crystal	system	theory	remark	result
W(NtBu)2(NMe2)2 adsorbed on Si(111), with one H on each top Si atom	coverage 0.65 per nm², intact	rev-vdW-DF2//r²SCAN+rVV10	not checked against measurements	E_ads (negative for stable adsorption) -0.57 eV
ZrBr₄ adsorbed on α-cristobalite SiO₂(101) with 4.9 × 10¹⁴ single silanols per cm²	undissociated, 0.61 molecules/nm²	ωB97M-V//r²SCAN+rVV10	the same calculation in r2SCAN+rVV10 missed its lab check	E_ads (negative for stable adsorption) -1.23 eV
benzotriazole adsorbed on hydroxylated monoclinic HfO2(-111), with 2.3 terminal OH and 2.3 bridging OH per nm²	undissociated, 0.76 molecules/nm²	r²SCAN+rVV10	not checked against measurements	E_ads (negative for stable adsorption) -1.73 eV
atomic hydrogen on the bare TaC(100) surface	coverage of 0.78 nm⁻²	RPBE	the same calculation in r2SCAN+rVV10 missed its lab check	E_ads (negative for stable adsorption) -2.24 eV; binding energy relative to ½ H₂ (negative = more stable than ½ H₂) 0.05 eV
GeMe4 adsorbed on hydroxylated α-Al2O3(0001), with 15.3 bridging OH per nm²	undissociated, 0.73 molecules/nm²	HSE06-D3//r²SCAN+rVV10	not checked against measurements	E_ads (negative for stable adsorption) -0.55 eV
atomic F adsorbed on W(110), with half a layer of O in threefold hollows (2×1)	coverage of 0.88 nm⁻²	vdW-DF2	not checked against measurements	E_ads (negative for stable adsorption) -4.60 eV; binding energy relative to ½ F₂ (negative = more stable than ½ F₂) -3.69 eV
Ni(iPr-amd)2 adsorbed on Al/Ni-terminated NiAl(110) precovered with 8.5 H per nm²	1.64 nm² cell, iPr-amd: N,N'-diisopropylacetamidinate	r²SCAN+rVV10//rev-vdW-DF2	the same calculation in rev-vdW-DF2 missed its lab check on clean surfaces	adsorption energy (negative values indicate binding) -1.13 eV
dicobalt hexacarbonyl tert-butylacetylene adsorbed on TiN(111), with a full layer of NH in the places of the next N	undissociated, 0.68 molecules/nm²	vdW-DF2	not checked against measurements; an idealized termination	E_ads (negative for stable adsorption) -1.10 eV
CH2CHC(O)CHCHCCH adsorbed on Mo(110)	-	RPBE//rev-vdW-DF2	the same calculation in rev-vdW-DF2 missed its lab check	adsorption energy (negative values indicate binding) -4.89 eV; E_form (ref. CH₄(g), H₂O(g), H₂(g)) 7.38 eV
AlMe3 adsorbed on hydroxylated anatase TiO2(001), with 4.7 terminal OH per nm²	coverage 0.78 per nm², intact	RPA+rSE@PBEsol//r²SCAN+rVV10	not checked against measurements; the real surface's reconstruction is left out; counts from the monomer, though the vapour can be largely dimers; at best metastable, as a reacted form is lower in r2SCAN+rVV10	E_ads (negative for stable adsorption) -1.36 eV
hexafluoroacetylacetone (enol) adsorbed on amorphous Si3N4 with 4.3 NH2 and 4.3 NH per nm²	undissociated, 0.86 molecules/nm²	rev-vdW-DF2//r²SCAN+rVV10	not checked against measurements; one small patch, and a learned potential made the glass; the surface is metastable, as it has a lower form; at best metastable, as a reacted form is lower in r2SCAN+rVV10	E_ads (negative for stable adsorption) -0.62 eV
CH₃OH adsorbed on the Ru(0001) surface with 1.3 preadsorbed EtCp ligands per nm²	slab area 1.59 × 10⁻¹⁴ cm² per cell	optB88-vdW//rev-vdW-DF2	the same calculation in rev-vdW-DF2 missed its lab check on clean surfaces	adsorption energy (negative values indicate binding) -0.69 eV
HfCl₄ adsorption complex on clean Rh(111)	undissociated, 1.01 molecules/nm²	rev-vdW-DF2	the same calculation in r2SCAN+rVV10 missed its lab check	E_ads (negative for stable adsorption) -2.19 eV
iPr-dad adsorbed on Si-terminated NiSi2(111)	iPr-dad: 1,4-diisopropyl-1,4-diazabutadiene	optB88-vdW//rev-vdW-DF2	the same calculation in rev-vdW-DF2 missed its lab check	adsorption energy (negative values indicate binding) -2.84 eV; E_form (ref. CH₄(g), NH₃(g), H₂(g)) 5.35 eV
RuO₄* on Al-terminated RuAl(100) precovered with 14.9 Al*/nm²	slab area 1.07 × 10⁻¹⁴ cm² per cell	optB88-vdW//rev-vdW-DF2	the same calculation in rev-vdW-DF2 missed its lab check on clean surfaces; the surface itself rearranges; an adsorbed state may be short-lived; it may split as it lands; the layer is metastable	adsorption energy (negative values indicate binding) -10.52 eV; ΔΔE_ads vs. clean surface (positive = weaker binding) -2.17 eV
adsorbed GeH₄ on the Si₀.₅Ge₀.₅(100)-2×1 surface with singly Cl-terminated dimers (one Cl per dimer atom)	undissociated, 0.82 molecules/nm²	RPBE-D3//r²SCAN+rVV10	not checked against measurements; one random arrangement of the alloy	E_ads (negative for stable adsorption) -0.14 eV
adsorbed TiF₄ on the Si termination of C49-TiSi₂(021) (indexed with a < c < b)	-	r²SCAN+rVV10//rev-vdW-DF2	the same calculation in rev-vdW-DF2 missed its lab check	adsorption energy (negative values indicate binding) -0.36 eV; E_form (ref. Ti(s), HF(g), H₂(g)) -6.31 eV